Computed values

Formula; Space group; System; Method; Result
C14H12O8S4; P-1; [100] axis strained by +3.6%, remaining dimensions unchanged; GW (G0W0@r2SCAN); calculated min. direct gap 3.113 eV
AuSi4As2; C2/m; fixed AuSi4P2 cell; r2SCAN; "mean nearest-neighbour distance 2.364 angstrom; mean distance d_avg of the 5 nearest atoms from the As site 2.499 angstrom"
Mn2IrRu2PtAl2; P-4m2; -; HSEsol; mean atomic volume 13.4 Å³/atom
C2As2F12N2Te4; P21/c; at 8 gigapascals; r2SCAN+D3(BJ); calculated energy gap 1.29 eV